Calculated properties

r²SCAN run on NaMnPaS4 in Imma finished: me* = 9.20 m0
r²SCAN+rVV10 run on Ca6Br5Cl7 in Amm2 finished: me* = 0.83 m0
r²SCAN+rVV10 run on C4H7N3O2S in P2/c finished: me* = 9.80 m0
r²SCAN run on K2SiO3 in Cmce finished: me* = 0.47 m0
r²SCAN+U run on CaCr2O4 in Fd-3m finished: me* = 1.20 m0
r²SCAN+rVV10 run on HgInS in C2/m finished: me* = 0.41 m0
r²SCAN+rVV10 run on Ba6N3Br2Cl in P-3m1 finished: me* = 0.60 m0
r²SCAN+rVV10 run on RbNdHgTe3 in Cmcm finished: me* = 0.27 m0
r²SCAN+U+rVV10 run on CsBiCo2Cl8 in R-3 finished: me* = 13.00 m0
r²SCAN+rVV10 run on Na4Ho3YSe8 in R-3m finished: me* = 0.52 m0
r²SCAN+rVV10 run on Rb2Yb2BiP in P4mm finished: me* = 0.72 m0
r²SCAN+rVV10 run on C8H4N8Tl2 in C2/c finished: me* = 3.40 m0
r²SCAN run on Sm3CoAlS7 in P63 finished: me* = 8.90 m0
r²SCAN+U run on Cu2Fe3Sb(PO4)6 in P1 finished: me* = 19.00 m0
r²SCAN+U run on Ni3PtO2(BO3)2 in C2/m finished: me* = 14.00 m0
r²SCAN+rVV10 run on Ba2SeS in R3m finished: me* = 0.57 m0
r²SCAN+U run on Zn2Mn9O13 in P-1 finished: me* = 2.80 m0
HSE06 with spin–orbit coupling run on rhombohedral Bi2Se3 finished: me* = 0.09 m0 [measured: electron mass = 0.16 m_e (density-of-states, from transport, extrapolated to band edge)]
r²SCAN+rVV10 run on Rb2HI in R-3m finished: me* = 0.50 m0
r²SCAN+rVV10 run on C16H20N8O8Zn in P-1 finished: me* = 6.10 m0
r²SCAN+rVV10 run on C24H22Na2O12P4 in P-1 finished: me* = 5.70 m0
r²SCAN run on vimsite (CaB2O2(OH)4) finished: me* = 0.57 m0
r²SCAN run on Sr4GaON3 in Pbca finished: me* = 0.32 m0
r²SCAN+U run on Sr2AlVO5 in Ima2 finished: me* = 1.10 m0